Calculated properties

At the r2SCAN level, ordered Zr0.5Ti0.5Si (space group Pmn21) shows a formation energy of -0.88 eV/atom.
According to HSE06@PBE, the (010) surface of Ga2AlAs3 (space group Imm2) (thickness t = 12.2 Å) has a computed direct band gap of 1.869 eV.
According to PBEsol, a (110)-oriented slab of Zr2PtCu (≈9 Å thick, Cu → Li substitution at the outermost Cu sites) has a density of electronic states g(E) within roughly 0.2 eV on either side of the Fermi level of 1.245 states/eV per atom.
At the WC level, the (11-20) surface of Mn2BiAs (space group P-6m2) (thickness t = 7.6 Å) (remark: doubtful: it includes the strain energy of another functional's geometry) shows a surface energy σ of 1.03 J m⁻².
At the LDA level, V_Se (q = 0) (next to 1 Cu and 3 Ir) in FeCuIr4Se8 (space group F-43m) (28 atoms per supercell, pure elements as reference) (remark: not the ground state; doubtful: it includes the strain energy of another functional's geometry) shows a defect formation enthalpy ΔHf of 3.84 eV.
At the PBEsol level, the (010) surface of CdZn3O4 (space group Cm) (5.0 Å film) shows a surface energy σ of 0.94 J m⁻².
At the MACE-MPA-0+D3(BJ) (machine-learned potential) level, the (001) surface of B20 CoSi (space group P213) (thickness t = 11.0 Å) shows a surface energy σ of 2.85 J m⁻².
At the PBE level, ordered Ga0.75Al0.25As0.75Sb0.25 (space group P3m1) shows a computed highest occupied to lowest unoccupied eigenvalue gap of 0.000 eV.